First-principles data

compound & case & theory & shortest Ru(adsorbate)–Ru(surface) bond length [Å] & minimum adsorbate–surface C–Ru distance [Å] & longest ruthenium-carbon bond length in the adsorbate [Å] & max. C-C bond length (adsorbate) [Å] & internal Ru-H bond length of the adsorbate [Å] & internal C-H bond length of the adsorbate [Å] \\
\hline
Ru(CH2CHCHCH2)(PhEt) adsorbed on Ru(0001) precovered with 7.5 H per nm² & 1.59 nm² cell, PhEt: ethylbenzene & rev-vdW-DF2 & 2.55 & 2.19 & 2.47 & 1.53 & 1.86 & 1.16 \\